{"compound": "TaNb2MoP4", "space_group": "Pmm2", "method": "DFT-PBEsol", "heat of formation [eV per atom]": -1.0}
{"compound": "SrMgCd5", "space_group": "I-4m2", "method": "DFT (r2SCAN)", "phonon-limited basal-plane resistivity at room temperature [μΩ cm]": 14.47, "c-axis electron-phonon resistivity at room temperature [μΩ cm]": 12.40, "electron-phonon interaction constant lambda": 0.305, "electronic mean free path at room temperature [nm]": 13.98}
{"compound": "ordered Cs0.25Rb0.5Na0.25F", "space_group": "Imm2", "method": "hybrid DFT (HSE06)", "calculated band gap [eV]": 6.9}
{"compound": "CaBi2O6", "space_group": "P-31m", "method": "DFT (r2SCAN)", "volume per atom [Å3/atom]": 15}